Calculated properties

## CuFeSe2 (space group P-42m), Pt(Cu) center (6-fold site), 1/8 substitution
r2SCAN+rVV10 results
remark: doubtful
net spin moment of the cell: 0.003 μB
largest spin moment on one atom: 3.396 μB

## BaWO4 (space group C2/c), Cd(W) center, 1/4 substitution
r2SCAN results
net spin moment of the cell: 4 μB
largest spin moment on one atom: 0.760 μB

## HfSiO4 (space group I41/amd), Ru(Si) center, 1/8 substitution
MS-B86bl results
net spin moment of the cell: 2 μB
largest spin moment on one atom: 1.265 μB

## MgV2O6 (space group C2/m), neutral Vac(Mg) center, supercell of 54 atoms
MVS results
net spin moment of the cell: 1.997 μB
largest spin moment on one atom: 0.321 μB

## SrCuF4 (space group I4/mcm), Mn(Cu) center, 1/4 substitution
r2SCAN results
net spin moment of the cell: 7.979 μB
largest spin moment on one atom: 4.348 μB

## ordered W0.25Mo0.75Se1.75Te0.25 (space group P3m1), Bi(W) center, 1/4 substitution
MS0 results
remark: doubtful: the moment doesn't fit the electron count, so bands are partly filled on this k-mesh
net spin moment of the cell: 0.556 μB
largest spin moment on one atom: 0.113 μB

## orthorhombic SiS2, Rh(Si) center, 6.25% Rh doping
r2SCAN+rVV10 results
net spin moment of the cell: 0.999 μB
largest spin moment on one atom: 0.471 μB

## LiLa2FeO6 (space group R-3), Br(Li) center, 1/4 substitution
r2SCAN+rVV10 results
remark: not the ground state
net spin moment of the cell: 14 μB
largest spin moment on one atom: 3.143 μB

## orthorhombic CaZrO3, As(O) center (4-fold site), 1/24 substitution
LDA results
net spin moment of the cell: 1 μB
largest spin moment on one atom: 0.332 μB

## Rb2Ag2ZrSe2Te2 (space group C2), neutral Te(Ag) center (site 2 of 2), supercell of 36 atoms
r2SCAN results
net spin moment of the cell: 1 μB
largest spin moment on one atom: 0.157 μB

## cristobalite-type GeO2 (space group P41212), Br(O) center, 1/16 substitution
r2SCAN results
net spin moment of the cell: 1 μB
largest spin moment on one atom: 0.155 μB

## Sc3MnAl3Si2 (space group P31m), Sb(Si) center, 1/6 substitution
LDA results
remark: not the ground state; doubtful
net spin moment of the cell: 4.058 μB

## ordered Sc0.5Ga0.5N (space group P3m1), Si(Ga) center, 1/9 substitution
LDA results
remark: doubtful
net spin moment of the cell: 0.000 μB
largest spin moment on one atom: 0.000 μB

## TiSn4S5Se5 (space group P3m1), Br(Se) center (site 3 of 5), 1/15 substitution
HSE06+D3(BJ) results
remark: doubtful
net spin moment of the cell: 0.500 μB
largest spin moment on one atom: 0.055 μB

## BaNCOI (space group Pnma), As(C) center, 1/8 substitution
r2SCAN results
net spin moment of the cell: 1 μB
largest spin moment on one atom: 0.357 μB

## Ruddlesden–Popper Sr3V2O7, K(Sr) center (9-fold site), 1/12 substitution
HSE03 results
net spin moment of the cell: 7 μB
largest spin moment on one atom: 0.971 μB

## At, Te(At) center in a sheet, 1/32 substitution
LDA results
net spin moment of the cell: 1 μB
largest spin moment on one atom: 0.468 μB

## ordered Sc0.5Ga0.25Al0.25N (space group Cm), Si(Al) center, 1/4 substitution
r2SCAN results
net spin moment of the cell: 1 μB
largest spin moment on one atom: 0.089 μB

## zinc-blende Si0.5Ge0.5, Zn(Si) center, 1/27 substitution
r2SCAN results
remark: doubtful: the moment doesn't fit the electron count, so bands are partly filled on this k-mesh
net spin moment of the cell: 0.750 μB
largest spin moment on one atom: 0.056 μB

## Ga2AlN3 (space group P3m1), C(N) center (site 2 of 6), 16.7% C doping
r2SCAN results
remark: doubtful
net spin moment of the cell: 0.235 μB
largest spin moment on one atom: 0.115 μB

## Mg2Cd4ZnSe7 (space group R3m), neutral V(Mg) center (site 1 of 2), supercell of 42 atoms
r2SCAN results
remark: doubtful: the moment doesn't fit the electron count, so bands are partly filled on this k-mesh
net spin moment of the cell: 1.75 μB
largest spin moment on one atom: 0.300 μB

## Sr3Ga3Ge2TaO14 (space group P321), neutral V(Sr) center, supercell of 46 atoms
PBEsol results
remark: doubtful: the cell isn't fully relaxed
net spin moment of the cell: 2 μB
largest spin moment on one atom: 0.318 μB

## VIn7Se8 (space group Cm), well-separated dopants
rVV10 results
net spin moment of the cell: 4 μB
largest spin moment on one atom: 1.777 μB
interaction energy of the pair (negative for attraction): -0.067 eV

## Pb2SO4F2 (space group C2/c), Se(F) center, 1/8 substitution
WC results
net spin moment of the cell: 1 μB
largest spin moment on one atom: 0.605 μB

## zircon-type ScAsO4, neutral H(i) center, supercell of 36 atoms
r2SCAN results
net spin moment of the cell: 1 μB
largest spin moment on one atom: 0.248 μB

## Cs2AgCl3 (space group Pnma), neutral H(i) center, supercell of 48 atoms
r2SCAN results
net spin moment of the cell: 1 μB
largest spin moment on one atom: 0.252 μB

## MgMn2Cl6 (space group C2/m), neutral Mg vacancy, 36-atom cell
optB88-vdW results
remark: not the ground state
net spin moment of the cell: 38 μB
largest spin moment on one atom: 4.597 μB

## In6Ga2PtO8 (space group Fm-3m), Co(In) center, 1/12 substitution
r2SCAN results
net spin moment of the cell: 4 μB
largest spin moment on one atom: 2.775 μB

## RbZn2BO3Cl2 (space group R32), Ge substituting for B, 1 in 4
AM05 results
net spin moment of the cell: 1 μB
largest spin moment on one atom: 0.288 μB

## Fr2Ni3S4 (space group Fmmm), neutral Ni vacancy (site 1 of 2), 36-atom cell
r2SCAN+rVV10 results
net spin moment of the cell: 2 μB
largest spin moment on one atom: 0.218 μB

## Sr2VPO7 (space group Cm), La(Sr) center, 1/6 substitution
r2SCAN results
net spin moment of the cell: 1 μB
largest spin moment on one atom: 0.450 μB

## ordered Cd0.2Hg0.8S0.5Se0.5 (space group Cm), Sb(Se) center (site 2 of 5), 10% Sb doping
r2SCAN+D4 results
remark: doubtful
net spin moment of the cell: 0.087 μB
largest spin moment on one atom: 0.026 μB